DFT results

- ULi2N2 (P-3m1): DFT (LDA) (remark: doubtful: it includes the strain energy of another functional's geometry) E_f -1.08 eV per atom